A two-dimensional crystal of SnGe₃S₂Se₆ was studied in r2SCAN (remark: doubtful: it includes the strain energy of another functional's geometry), where its mixing energy relative to isostructural Sn₂SSe₃ and Ge₂SSe₃ sheets equals 12.70 meV atom⁻¹.